First-principles data

Calculations on Co2Al5 (R-3m) (spins ferromagnetic) with mTASK yield a N(E) within ~0.4 eV of E_F of 0.437 states/eV per atom, a spin polarization ratio near the Fermi energy of -32.75 % and a largest atomic spin magnetic moment of 1.047 μ_B.
Calculations on orthorhombic BaSrCdLaTe₄ (Imma) (Imma ordered phase, 100% dissimilar pairs) with r²SCAN yield a N(E) within ~0.4 eV of E_F of 0.572 states/eV per atom and a total energy with respect to the P2/m-ordered phase of 14.09 meV per atom.
Calculations on trigonal CuIn₃ (P3m1) with GGA-PBEsol yield a N(E) within ~0.4 eV of E_F of 0.407 states/eV per atom.
Calculations on tetragonal La₃Ni₂S₆ (I4/mmm) ((001) in-plane biaxial strain of +1.2%) with GGA-PBEsol yield a N(E) within ~0.4 eV of E_F of 0.559 states/eV per atom, a strain energy of 3.406 meV per atom and a mean in-plane normal stress in the tension-positive convention of 2.045 GPa.
With LDA+SOC, we obtain for tetragonal UPd₂Si₂ (I4/mmm) (+3.6% biaxial (001) strain at constant perpendicular cell length) a N(E) within ~0.4 eV of E_F of 1.466 states/eV per atom, a largest atomic spin magnetic moment of 1.530 μ_B and a largest magnitude of the atomic orbital moment μ_L of 2.750 μ_B. Measurements on unstrained UPd2Si2 (ThCr2Si2 type, I4/mmm) find an ordered moment of 1.9 μB (for U, 8 K, elastic neutron scattering).
With r²SCAN, we obtain for trigonal VMo₂Si₃C₆ (P3m1) (ε_[11̄00] = +3%, uniaxial) a N(E) within ~0.4 eV of E_F of 0.296 states/eV per atom, a strain energy of 9.523 meV per atom and a uniaxial stress σ (positive in tension) of 8.892 GPa.
Calculations on rhombohedral Mg₂CdCu₄O₇ (R3m) with r²SCAN yield a N(E) within ~0.4 eV of E_F of 0.695 states/eV per atom.
Calculations on monoclinic MgMoSe₄ (P2/c) with AM05 yield a N(E) within ~0.4 eV of E_F of 0.436 states/eV per atom.
Calculations on monoclinic WNb₁₀ (C2/m) with GGA-PBEsol yield a N(E) within ~0.4 eV of E_F of 1.271 states/eV per atom.
With HISS, we obtain for orthorhombic Ca₂Y₄Au₄ZnAgIn₆ (Imm2) a N(E) within ~0.4 eV of E_F of 0.269 states/eV per atom.
Calculations on hexagonal NaTe (P6₃/mmc) (pressurized to 0.5 GPa) with r²SCAN (remark: doubtful: the cell's symmetry or starting geometry may have kept it from a lower structure) yield a N(E) within ~0.4 eV of E_F of 0.407 states/eV per atom.
With vdW-DF2, we obtain for tetragonal ordered Mg₁.₅Cd₀.₅SnS₃ (P4mm) a N(E) within ~0.4 eV of E_F of 0.064 states/eV per atom.